With r2SCAN+U, we obtain for CuCoCrO4 (copper cobalt chromium oxide) in P4122 a mean phonon frequency of 405 cm-1, a Debye temperature of the mean phonon frequency of 778 K, a widest phonon gap of 0 cm-1, a zero point energy of 75.4 meV/atom and an isochoric specific heat at 298 K of 0.526 J/(g K).

With r2SCAN+rVV10, we obtain for HgAg2GeTeSe3 in Cm a mean phonon frequency of 117 cm-1, a Debye temperature of the mean phonon frequency of 224 K, a widest phonon gap of 41 cm-1, a zero point energy of 21.7 meV/atom and an isochoric specific heat at 298 K of 0.225 J/(g K).

With DFT-r2SCAN, we obtain for YScO3 (yttrium orthoscandate) in P63cm a mean phonon frequency (Y) of 188 cm-1, a mean phonon frequency (Sc) of 302 cm-1 and a mean phonon frequency (O) of 415 cm-1.

Calculations on BiInIrO6 in P-31c with DFT-r2SCAN yield a mean phonon frequency of 320 cm-1, a Debye temperature of the mean phonon frequency of 615 K, a widest phonon gap of 26 cm-1, a zero point energy of 59.6 meV/atom and an isochoric specific heat at 298 K of 0.291 J/(g K).

Calculations on chalcopyrite GaSb0.5As0.5 with r2SCAN+rVV10 yield a mean phonon frequency (Ga) of 170 cm-1, a mean phonon frequency (Sb) of 135 cm-1 and a mean phonon frequency (As) of 182 cm-1.

Calculations on Ba2CaTe3 in P-3m1 with r2SCAN+rVV10 yield a mean phonon frequency (Ba) of 85 cm-1, a mean phonon frequency (Ca) of 144 cm-1 and a mean phonon frequency (Te) of 86 cm-1.

Calculations on AgLaBaTe2Se in Cmcm with r2SCAN+rVV10 yield a mean phonon frequency (Ag) of 81 cm-1, a mean phonon frequency (Ba) of 77 cm-1, a mean phonon frequency (La) of 105 cm-1, a mean phonon frequency (Te) of 96 cm-1 and a mean phonon frequency (Se) of 130 cm-1.

With DFT-r2SCAN, we obtain for La3Ga5HfO14 in P321 a mean phonon frequency (La) of 126 cm-1, a mean phonon frequency (Ga) of 250 cm-1, a mean phonon frequency (Hf) of 160 cm-1 and a mean phonon frequency (O) of 434 cm-1.

Calculations on InSe (indium(II) selenide) in C2/m with r2SCAN+rVV10 yield a mean phonon frequency (In) of 112 cm-1 and a mean phonon frequency (Se) of 138 cm-1.

Calculations on K2PbCu(NO2)6 (potassium lead copper hexanitrite) in Fmmm with DFT-r2SCAN yield a mean phonon frequency (K) of 70 cm-1, a mean phonon frequency (Pb) of 74 cm-1, a mean phonon frequency (Cu) of 169 cm-1, a mean phonon frequency (N) of 712 cm-1 and a mean phonon frequency (O) of 417 cm-1.

With r2SCAN+U, we obtain for NiInF6 (nickel indium fluoride) in P-1 a mean phonon frequency (Ni) of 328 cm-1, a mean phonon frequency (In) of 174 cm-1 and a mean phonon frequency (F) of 308 cm-1.

Calculations on Ca2RhHfO6 (calcium rhodium hafnium oxide) in P21/c with DFT-r2SCAN yield a mean phonon frequency (Ca) of 201 cm-1, a mean phonon frequency (Rh) of 269 cm-1, a mean phonon frequency (Hf) of 155 cm-1 and a mean phonon frequency (O) of 407 cm-1.